Calculated properties

With GGA-PBEsol, we obtain for MgSeO4 (space group Cmcm) (on the lattice of MgSO4) (remark: without LO-TO splitting) an ω_max(Γ) of 962 cm^-1.